DFT results

Si/Zr(0001) (single adatom) by transition-state theory on PBEsol (remark: the same calculation in r2SCAN+rVV10 missed its lab check on barriers; probably depends on the cell's size; the prefactor is assumed, and may be tenfold off) => Γ<sub>ex</sub> per path for adatom exchange with a surface atom at 25 °C 280 s⁻¹, Γ<sub>ex</sub> per path for adatom exchange with a surface atom at 100 °C 33000 s⁻¹, Γ<sub>ex</sub> per path for adatom exchange with a surface atom at 250 °C 7.8e+06 s⁻¹, Γ<sub>ex</sub> per path for adatom exchange with a surface atom at 400 °C 1.6e+08 s⁻¹
β-Si<sub>3</sub>N<sub>4</sub> (0001) surface without adsorbates, Si atom (bonded to H and 3 N, and to N of the surface) of intact adsorbed SiH(NMe2)3, coverage 0.67 per nm² by PBEsol ΔSCF on r²SCAN+rVV10 geometries (remark: not checked against measurements; the surface is metastable, as it has a lower form; at best metastable, as a reacted form is lower) => Si 2p3/2 binding energy shift referenced to Si bonded to H and 3 N in gaseous SiH(NMe2)3 1.85 eV
a-Ga-Zn-O (cation ratio Ga:Zn = 2:1), O atom (bonded to 1 Ga and 2 Zn at 1.84 to 1.95 Å), defect-free, quenched sample 4 by r²SCAN with semicore states (remark: such values missed their lab check; a learned potential made the glass) => oxygen-17 quadrupolar coupling C_Q 5.31 MHz
otherwise unpassivated Ge(001)-(2×1), reaction CH2* → CH* + H* (decomposition of an adsorbed fragment; the group's H moves to a surface Ge atom that is bonded to its site) bridging neighbouring atoms of two dimers in one row (Ge and Ge), 2.56 nm² cell by r²SCAN+rVV10 (remark: the surface rearranged as it relaxed) => d(H–Ge) at the TS (bond formed) 1.69 Å, d(C–H) at the TS (bond cleaved) 2.04 Å, lower bound on the imaginary mode frequency at the first-order saddle point 938 cm^-1
the first intermediate in the aqueous cleavage of the Si-C bond of SiF3-CH2SiH3 (a cluster model of SiC or SiCO) by water (helped by ethylenediamine), 3 further explicit waters, etchant at 1 mol/L, associative path; at this point: adduct by B3LYP-D4/C-PCM => length of the Si–C bond to the leaving group 1.870 Å, length of the new Si-O bond 1.666 Å, angle between the newly bound group and the leaving group at the reaction center 122 deg
GaN (gallium nitride), Sc–Mn defect pair (ScGa–MnGa), charge +1, spin 3/2, about Cs symmetry, nucleus: Ga with 4 N at 1.92 to 1.97 Å, 3.24 Å from the atom with the most spin, mean of 2 alike by r²SCAN on HSE06 geometries (remark: the isotropic part lacks core polarization; in a test radical the isotropic part was over 25% off the all-electron value) => gallium-69 contact hyperfine constant 22.2 MHz, ⁶⁹Ga anisotropic hyperfine parameter b (A∥ = a + 2b) 1.85 MHz
a-In-Zn-O (cation ratio In:Zn = 5:1), In atom (bonded to 6 O; 3.64 Å from the defect) at an O vacancy holding two H (charge +2; as one H on metal and a hydroxyl; the missing O was bonded to 2 In and 1 Zn; nearest metals Zn at 1.9 Å, In at 2.3 Å, In at 2.5 Å, Zn at 2.7 Å and In at 3.4 Å) by HSE06 on r²SCAN geometries (remark: such values missed their lab check, which had only other elements; a learned potential made the glass) => ¹¹⁵In quadrupolar coupling constant C_Q 175 MHz
the reaction Ru(tmm)(CO)3* + O* → Ru(CO)3* + CH2C(CH2)CH2O* on Ru(10-11), tmm: trimethylenemethane by rev-vdW-DF2 (remark: this method puts whole depositions too far uphill; a ligand is bound by another atom than usual) => energy of reaction with all species adsorbed separately 0.47 eV
GaP (gallium phosphide), Hg atom occupying a Ga lattice site (HgGa), charge -1, atom: P with 3 Ga at 2.32 Å and 1 Hg at 2.49 Å, 2.5 Å from the defect by PBEsol ΔSCF on r²SCAN geometries (remark: such values missed their lab check, which had only other elements; one k-point can split like atoms by about 0.3 eV) => change in phosphorus 2p binding energy from its perfect-crystal value -0.57 eV
hydroxylated α-Al2O3(0001), with 15.3 bridging OH per nm², reaction (O)2AlMe* + H2O → (O)2Al(OH)* + CH4 (co-reactant's ligand exchange; following O-H* + AlMe3 → O-AlMe2* + CH4 and then O-H* + O-AlMe2* → (O)2AlMe* + CH4; the grafted Al is bonded to two O and one OH of the surface), 1.37 nm² cell by rev-vdW-DF2//r²SCAN+rVV10 (remark: r2SCAN+rVV10 missed its lab check on barriers) => transition-state energy relative to the adsorbed state 1.14 eV, transition state energy with respect to the isolated reactants 0.50 eV, activation energy of the reverse reaction starting from the adsorbed products 2.13 eV
Zr/Mo(100) (single adatom) by r²SCAN+rVV10 (remark: this method missed its lab check on metal adatoms; the slab's magnetism may be an artefact) => adatom adsorption energy, E<sub>ads</sub> = E(slab+atom) − E(slab) − E(atom) -6.459 eV
short-circuited capacitor of tetragonal P4mm BaTiO<sub>3</sub>(001) with VN(001) electrodes, 16 cation planes thick, ending in TiO2 below and BaO above, rock-salt VN strained to fit the film, abrupt single-domain model by RPBE on r²SCAN+rVV10 geometries (remark: not checked against measurements) => energy per unit area for upward polarization relative to downward -0.36 J/m2